Computed values

Formula	Symmetry	Method	Result	experimental value
Fr2AgAs	Cmcm	r2SCAN+rVV10 shifted to the HSE06 gap	real part of the refractive index for E ∥ a at 589 nm 3.02; index of refraction for b-polarized light (589 nm) 3.50; c-axis refractive index at 589 nm 3.81	-
KGaSiO4	P31c	r2SCAN shifted to the HSE06 gap	RI at 589 nm (polarization ⊥ c) 1.58; c-axis refractive index at 589 nm 1.57	KGaSiO4 (phase not stated): refractive index 1.579 (at 589 nm, greatest principal value)
CeAg2UO2Te2	P4mm	r2SCAN shifted to the HSE06 gap	RI at 589 nm (polarization ⊥ c) 2.82; c-axis refractive index at 589 nm 2.62	-
RbTl3Br6	P21/c	r2SCAN+rVV10 shifted to the HSE06 gap	index of refraction at 589 nm along a principal axis tilted 12° from a 2.18; 589 nm refractive index for polarization 18° off the c-axis 2.26; index of refraction for b-polarized light (589 nm) 2.42	-
MnFeNb4O12	P21	r2SCAN+U shifted to the HSE06 gap	589 nm refractive index for polarization 3° off the c-axis 2.35; refractive index nearly perpendicular to (100) at a wavelength of 589 nm 2.45; index of refraction for b-polarized light (589 nm) 2.48	-
Mn7SiO12	I41/acd	r2SCAN+U shifted to the HSE06 gap	RI at 589 nm (polarization ⊥ c) 2.35; c-axis refractive index at 589 nm 2.67	-
Be2PtBr8	C2/m	r2SCAN+rVV10 shifted to the HSE06 gap	index of refraction for b-polarized light (589 nm) 2.77; index of refraction at 589 nm along a principal axis tilted 19° from a 3.06; 589 nm refractive index for polarization 19° off the c-axis 3.23	-
WO2Br2	Cc	r2SCAN+rVV10 shifted to the HSE06 gap	index of refraction for b-polarized light (589 nm) 2.42; c-axis refractive index at 589 nm 2.64; RI (589 nm, ⊥ bc plane) 3.56	-